DFT results

hybrid DFT (HSE06) run on WOBr3 (C2/m) finished: theoretical VBM–CBM gap = 1.28 eV
DFT (r2SCAN) run on Ba2CaGa (Cmmm) finished: theoretical VBM–CBM gap = 0.00 eV